We ran HSE06@PBE on chalcopyrite Ga<sub>0.5</sub>Al<sub>0.5</sub>N and found that its calculated electronic band gap is 4.24 eV.
We ran r2SCAN+rVV10 on ordered In<sub>0.5</sub>Al<sub>0.5</sub>N (No. 156) ((0001)-plane biaxial strain: +1.5%, cell clamped out of plane) and found that its calculated electronic band gap is 1.33 eV. Experimentally, In0.5Al0.5N (alloy, wurtzite, P63mc) has an optical gap of 2.56 eV (film, sputtered on sapphire, degenerate n-type 10^20-10^21 cm-3, Burstein-Moss shifted).
We ran HSE03 on Cd3SeTe2 (Imm2) (on the lattice of Hg3SeTe2) and found that its calculated electronic band gap is 1.03 eV.
We ran optB88-vdW on ordered KLi<sub>4</sub>Ta<sub>0.5</sub>Nb<sub>0.5</sub>O<sub>5</sub> (No. 1) (biaxially strained by -0.8% in the (010) plane) and found that its calculated electronic band gap is 4.21 eV.